At the PBEsol level, InPbCsBr5Cl (P1, no. 1) (at 3 GPa) shows a hole mass (harmonic mean over directions) of 1.287 m_e.